compound & case & theory & remark & result \\
\hline
hydroxylated anatase TiO2(001), with 4.7 terminal OH per nm² & C atom (in C2H6Al; bonded to 3 H and Al; C-Al 1.97 Å) of the adsorbed product of the step O-H* + AlMe3 → O-AlMe2* + CH4, coverage 0.78 per nm² & r²SCAN ΔSCF on r²SCAN+rVV10 geometries & its lab check passed, but had no case like this; the real surface's full reconstruction is left out; the product may have lower forms & C 1s binding energy (referenced to the vacuum level of the adsorbate-free surface, calibrated to one measured line) 288.36 eV \\
TiN(111) with a full NH adlayer extending the nitrogen sublattice & C atom (bonded to 3 F and C; C-F 1.35 to 1.36 Å, C-C 1.49 Å) of intact adsorbed hexafluoroacetylacetone (enol), θ = 1.08 nm⁻² & PBEsol ΔSCF on r²SCAN+rVV10 geometries & its lab check passed, but had no case like this; an idealized termination; a bond of the surface opens & C 1s core-level binding energy (CLBE, Fermi-level reference, aligned to one measured peak) 291.76 eV \\
bare (111)-oriented iridium surface & C atom (bonded to 3 H and O; one of 4 alike) of intact adsorbed Ti(OMe)4, θ = 0.98 nm⁻² & r²SCAN ΔSCF on r²SCAN+rVV10 geometries & its lab check passed, but had no case like this & C 1s core-level binding energy (CLBE, Fermi-level reference, aligned to one measured peak) 285.95 eV \\
surface-hydroxylated m-HfO₂(1̄11) (2.3 OH_t and 2.3 OH_br per nm²) & C atom (in C16H40N4Ta; bonded to 3 H and C; one of 9 alike) of reacted Ta(NtBu)(NEt2)3 (turned into C16H40N4Ta (with H from the slab, on O)), θ = 0.57 nm⁻² & r²SCAN ΔSCF on r²SCAN+rVV10 geometries & its lab check passed, but had no case like this; other products may be lower & C 1s binding energy (referenced to the vacuum level of the adsorbate-free surface, calibrated to one measured line) 289.84 eV \\
surface-hydroxylated (0001) α-Al₂O₃ (areal density of bridging OH = 15.3 nm⁻²) & C atom (in a molecule with no bond to the surface; bonded to O and Ru; one of 3 alike) of intact adsorbed tricarbonyl(2,3-dimethylbutadiene)ruthenium, θ = 0.73 nm⁻² & r²SCAN ΔSCF on r²SCAN+rVV10 geometries & its lab check passed, but had no case like this & C 1s binding energy (referenced to the vacuum level of the adsorbate-free surface, calibrated to one measured line) 291.76 eV \\
bare (110)-oriented tungsten surface & C atom (bonded to 3 H and Al) of intact adsorbed AlMe2Cl, θ = 0.88 nm⁻² & RPBE ΔSCF on r²SCAN+rVV10 geometries & its lab check passed, but had no case like this; at best metastable, as a reacted form is lower & C 1s core-level binding energy (CLBE, Fermi-level reference, aligned to one measured peak) 283.21 eV \\
Si0.5Ge0.5(100), with OH on each dimer's Si and H on its Ge, on alternate sides of the row & C atom (in C4F6; bonded to F and 2 C, and to Ge of the surface) of reacted hexafluorobutadiene (inserted into a surface Ge-Si bond), coverage 0.82 per nm² & r²SCAN ΔSCF on r²SCAN+rVV10 geometries & its lab check passed, but had no case like this; one random arrangement of the alloy; other products may be lower & C 1s binding energy (referenced to the vacuum level of the adsorbate-free surface, calibrated to one measured line) 291.62 eV \\
α-cristobalite SiO₂(101) with 4.9 Q³ silanols/nm² & C atom (in C4H10GaO3; bonded to 2 H, O and C) of the adsorbed product of the step O-GaEt2* + O3 → O-GaEt(CH2CH2-OOOH)* (earlier: GaEt3 binds at O-H and loses Et as C2H6), θ = 0.61 nm⁻² & PBEsol ΔSCF on r²SCAN+rVV10 geometries & its lab check passed, but had no case like this; the product may have lower forms & C 1s binding energy (referenced to the vacuum level of the adsorbate-free surface, calibrated to one measured line) 291.60 eV \\
hydroxylated monoclinic ZrO2(-111), with 4.5 bridging OH per nm² & C atom (bonded to H, 2 C and Ru, and to Zr of the surface) of intact adsorbed Ru(EtCp)2, coverage 0.75 per nm² & PBEsol ΔSCF on r²SCAN+rVV10 geometries & its lab check passed, but had no case like this & C 1s binding energy (referenced to the vacuum level of the adsorbate-free surface, calibrated to one measured line) 289.27 eV \\
hydroxylated hexagonal La₂O₃(0001) (10.0 OH/nm²) & C atom (in C4H10Al; bonded to 3 H and C; one of 2 alike) of the adsorbed product of the step O-H* + AlEt3 → O-AlEt2* + C2H6, θ = 0.83 nm⁻² & PBEsol ΔSCF on r²SCAN+rVV10 geometries & its lab check passed, but had no case like this; one of several forms of this termination; the surface is metastable, as it has a lower form; the product may have lower forms; a little less sure, as it converged slowly & C 1s binding energy (referenced to the vacuum level of the adsorbate-free surface, calibrated to one measured line) 288.76 eV \\
hydroxylated wurtzite ZnO(10-10), with 3.0 terminal OH, 3.0 bridging OH and 3.0 H2O per nm² & C atom (in C4H10AlO; bonded to H, O and 2 C) of the adsorbed product of the step O-H* + AlMe2(OiPr) → O-AlMe(OiPr)* + CH4, coverage 0.75 per nm² & PBEsol ΔSCF on r²SCAN+rVV10 geometries & its lab check passed, but had no case like this; the product may have lower forms & C 1s binding energy (referenced to the vacuum level of the adsorbate-free surface, calibrated to one measured line) 290.89 eV \\
β-phase Ga₂O₃ (010) facet with a hydroxyl layer of 5.8 terminally bound and 5.8 bridge-bonded OH per nm² & C atom (in C2H6Al; bonded to 3 H and Al; C-Al 1.99 Å) of the adsorbed product of the step O-H* + AlMe3 → O-AlMe2* + CH4, θ = 0.73 nm⁻² & PBEsol ΔSCF on r²SCAN+rVV10 geometries & its lab check passed, but had no case like this; the product may have lower forms & C 1s binding energy (referenced to the vacuum level of the adsorbate-free surface, calibrated to one measured line) 287.94 eV \\
bare (111)-oriented platinum surface & C atom (in C9H15Pt; bonded to 3 H and Pt; 5.8 Å above the adsorbate-free surface's top heavy atom; one of 2 alike) of the adsorbed product of the step Pt(MeCp)Me3 → C9H15Pt* + H* (Pt(MeCp)Me3 dissociates at a C-H bond of the ring's methyl), θ = 0.94 nm⁻² & PBEsol ΔSCF on r²SCAN+rVV10 geometries & its lab check passed, but had no case like this; the program warned about the relaxation's electronic state; the product may have lower forms; a charge-transfer final state, so the main line may lie higher & C 1s core-level binding energy (CLBE, Fermi-level reference, aligned to one measured peak) 283.92 eV \\
bare (110)-oriented tantalum surface & C atom (in C10H8Mg; bonded to H, 2 C and Mg; one of 5 alike) of reacted MgCp2 (split into C10H8Mg (on Ta) and 2 × H (on Ta)), θ = 0.81 nm⁻² & RPBE ΔSCF on r²SCAN+rVV10 geometries & its lab check passed, but had no case like this; other products may be lower & C 1s core-level binding energy (CLBE, Fermi-level reference, aligned to one measured peak) 284.40 eV \\
bare Pd(111) & C atom (in C6H14NSi; bonded to 3 H and C; one of 4 alike) of reacted SiH3(NiPr2) (split into C6H14NSi (on Pd) and 3 × H (on Pd)), coverage 0.95 per nm² & RPBE ΔSCF on r²SCAN+rVV10 geometries & its lab check passed, but had no case like this; other products may be lower; the hole is probably overscreened in this small cell & C 1s core-level binding energy (CLBE, Fermi-level reference, aligned to one measured peak) 284.59 eV \\
Si(100)-(2×1), with one H on each dimer atom & C atom (in C7H9Mn; bonded to 3 H and C) of the adsorbed product of the step Si-H* + Mn(EtCp)2 → Si-Mn(EtCp)* + EtCpH, coverage 0.85 per nm² & PBEsol ΔSCF on r²SCAN+rVV10 geometries & its lab check passed, but had no case like this; the product may have lower forms & C 1s binding energy (referenced to the vacuum level of the adsorbate-free surface, calibrated to one measured line) 289.89 eV \\
bare diamond(100), with symmetric dimers (2×1) & surface C atom (bonded to H and 3 C; 0.1 Å above the adsorbate-free surface's top heavy atom) beside reacted H2O (split into OH (on C) and H (on C)), θ = 0.99 nm⁻² & PBEsol ΔSCF on r²SCAN+rVV10 geometries & other products may be lower & C 1s binding energy (referenced to the vacuum level of the adsorbate-free surface, calibrated to one measured line) 290.54 eV; carbon 1s core-electron binding energy shift (ΔCEBE) from the same level in the substrate -0.52 eV \\
bare (0001)-oriented titanium surface & C atom (in C2H6N; bonded to 3 H and N, and to 2 Ti of the surface) of reacted SiMe2(NMe2)2 (split into C4H10NSi (on Ti), 2 × H (on Ti) and C2H6N (on Ti)), θ = 0.84 nm⁻² & RPBE ΔSCF on r²SCAN+rVV10 geometries & its lab check passed, but had no case like this; other products may be lower & C 1s core-level binding energy (CLBE, Fermi-level reference, aligned to one measured peak) 285.90 eV \\
hydroxyl-terminated bixbyite In₂O₃(111) with 3.4 bridging OH groups per square nanometer & C atom (in C2H3O2; bonded to 3 H and C) of the adsorbed product of the step OH* + AcOH → OAc* + H2O, θ = 0.56 nm⁻² & HSE06 ΔSCF on r²SCAN+rVV10 geometries & the product may have lower forms & C 1s binding energy (referenced to the vacuum level of the adsorbate-free surface, calibrated to one measured line) 289.90 eV \\
Ru(0001)-(2×2) with 0.25 ML of O in hcp sites & C atom (in C13H17HfO; bonded to 3 H and O) of reacted Hf(MeCp)2Me(OMe) (split into C13H17HfO (on O) and CH3 (on Ru)), θ = 0.57 nm⁻² & RPBE ΔSCF on r²SCAN+rVV10 geometries & its lab check passed, but had no case like this; other products may be lower & C 1s core-level binding energy (CLBE, Fermi-level reference, aligned to one measured peak) 285.98 eV \\
bare Co(0001) & C atom (bonded to N and 2 C) of intact adsorbed benzotriazole, coverage 1.19 per nm² & PBEsol ΔSCF on r²SCAN+rVV10 geometries & its lab check passed, but had no case like this & C 1s core-level binding energy (CLBE, Fermi-level reference, aligned to one measured peak) 285.89 eV \\
partially F-terminated AlN(0001) (three F to every four top Al atoms) & C atom (in C2H6In; bonded to 3 H and In, and to Al of the surface) of reacted InMe3 (split into C2H6In (on Al and F) and CH3 (on Al)), θ = 1.00 nm⁻² & r²SCAN ΔSCF on r²SCAN+rVV10 geometries & its lab check passed, but had no case like this; the slab has an unscreened polarization field; the slab's own field lowers the top's lines by roughly 0.55 eV against the substrate's; other products may be lower & C 1s binding energy (referenced to the vacuum level of the adsorbate-free surface, calibrated to one measured line) 290.47 eV \\
amorphous Si₃N₄ slab terminated by NH₂ (4.3 nm⁻²) and NH (4.3 nm⁻²) & C atom (in a molecule with no bond to the surface; bonded to 3 C and Ru; one of 2 alike) of intact adsorbed Ru(EtCp)2, θ = 0.86 nm⁻² & r²SCAN ΔSCF on r²SCAN+rVV10 geometries & its lab check passed, but had no case like this; one small patch, and a learned potential made the glass; the surface is metastable, as it has a lower form & C 1s binding energy (referenced to the vacuum level of the adsorbate-free surface, calibrated to one measured line) 288.99 eV \\
bare (111)-oriented copper surface & C atom (in C11H10Co2O5; bonded to O and Co) of the adsorbed product of the step CCTBA → CO* + C11H10Co2O5* (CCTBA dissociates at its Co-C bond), θ = 1.14 nm⁻² & r²SCAN ΔSCF on r²SCAN+rVV10 geometries & its lab check passed, but had no case like this; the product may have lower forms & C 1s core-level binding energy (CLBE, Fermi-level reference, aligned to one measured peak) 286.55 eV \\
4H-SiC(0001), with one OH on each top Si atom & C atom (bonded to H, O and 2 C) of intact adsorbed AlMe2(OiPr), coverage 1.02 per nm² & r²SCAN ΔSCF on r²SCAN+rVV10 geometries & its lab check passed, but had no case like this; an idealized termination & C 1s binding energy (referenced to the vacuum level of the adsorbate-free surface, calibrated to one measured line) 291.20 eV; carbon 1s core-electron binding energy shift (ΔCEBE) from the same level in the substrate 3.55 eV; C 1s initial-state shift vs. the substrate line 1.72 eV; final-state contribution to the C 1s core-level shift relative to the substrate peak 1.83 eV \\
a-Ta₂O₅ with OH coverage of 4.7 nm⁻² & C atom (in C2H3O2; bonded to 2 O and C) of reacted acetic acid (split into C2H3O2 (on Ta) and H (on O)), θ = 0.79 nm⁻² & r²SCAN ΔSCF on r²SCAN+rVV10 geometries & its lab check passed, but had no case like this; one small patch, and a learned potential made the glass; the surface is metastable, as it has a lower form; other products may be lower & C 1s binding energy (referenced to the vacuum level of the adsorbate-free surface, calibrated to one measured line) 293.25 eV \\
bare Mo(110) & C atom (bonded to O and 2 C; one of 2 alike) of intact adsorbed Ru(acac)3, coverage 0.65 per nm² & RPBE ΔSCF on r²SCAN+rVV10 geometries & its lab check passed, but had no case like this; partly dissociated, with a bond stretched by over 18%; at best metastable, as a reacted form is lower; a charge-transfer final state, so the main line may lie higher & C 1s core-level binding energy (CLBE, Fermi-level reference, aligned to one measured peak) 285.84 eV \\
bare Ge(100), with buckled dimers (p(2×2)) & C atom (in C4H10N; bonded to 2 H, N and C; one of 2 alike) of the adsorbed product of the step SiH2(NEt2)2 → SiH2(NEt2)* + NEt2*, coverage 0.78 per nm² & r²SCAN ΔSCF on r²SCAN+rVV10 geometries & its lab check passed, but had no case like this; the product may have lower forms & C 1s binding energy (referenced to the vacuum level of the adsorbate-free surface, calibrated to one measured line) 290.17 eV \\
bare cubic TaN(100), distorted & C atom (bonded to H and 2 C, and to Ta of the surface; C-C 1.45 to 1.46 Å, C-surface Ta 2.36 Å; one of 2 alike) of intact adsorbed CoCp2, coverage 0.65 per nm² & PBEsol ΔSCF on r²SCAN+rVV10 geometries & its lab check passed, but had no case like this; the thin slab distorts; the surface is metastable, as it has a lower form; partly dissociated, with a bond stretched by over 18%; the slab is probably too thin, so it may be 0.4 eV off & C 1s core-level binding energy (CLBE, Fermi-level reference, aligned to one measured peak) 284.13 eV \\
amorphous Si₂N₂O (NH₂: 1.7 nm⁻², OH: 3.4 nm⁻², NH: 3.4 nm⁻²) & C atom (bonded to H, O and C, and to N of the surface) of intact adsorbed butanal, θ = 0.85 nm⁻² & PBEsol ΔSCF on r²SCAN+rVV10 geometries & its lab check passed, but had no case like this; one small patch, and a learned potential made the glass; the surface is metastable, as it has a lower form & C 1s binding energy (referenced to the vacuum level of the adsorbate-free surface, calibrated to one measured line) 292.42 eV \\
amorphous SiO2 between Mo(110) electrodes with 1.8 more O per nm² & added C atom (bonded to 1 Si at 1.84 Å and 3 Mo at 2.09 to 2.20 Å; 1.4 Å outside the electrode's outer plane) at C on O's site (1.4 Å outside the electrode's outer plane) in a stack & LAK ΔSCF on r²SCAN geometries & atoms' shifts narrowly missed their lab check; one small model of the interface; the stack has a lower, rebuilt form; the oxide's binding energies are probably too high & C 1s XPS peak position in binding energy (EF = 0, calibrated to one measured peak) 282.24 eV \\
m-phase HfO₂(001) contacted on both sides by TaN(001) & added C atom (bonded to 1 Ta at 1.95 Å and 3 Hf at 2.19 to 2.37 Å; 2.2 Å into the monoclinic HfO2(001) from the electrode's outer plane) at C on O's site (2.2 Å into the monoclinic HfO2(001) from the electrode's outer plane) in a stack & LAK ΔSCF on r²SCAN geometries & atoms' shifts narrowly missed their lab check; one small model of the interface; the stack has a lower, rebuilt form; the oxide's binding energies are probably too high & C 1s XPS peak position in binding energy (EF = 0, calibrated to one measured peak) 281.68 eV \\